Simulation summary

crystal & symmetry & functional & result \\
\hline
U2(C2O4)F6·2H2O & C2/c & r2SCAN+U & rms displacement at 298 K (F, a) 0.112 Å; rms displacement at 298 K (F, b) 0.117 Å; rms displacement at 298 K (F, c) 0.105 Å \\
Ti2GeSi3 & C2221 & DFT-r2SCAN & rms displacement at 298 K (Si, a) 0.073 Å; rms displacement at 298 K (Si, b) 0.080 Å; rms displacement at 298 K (Si, c) 0.065 Å \\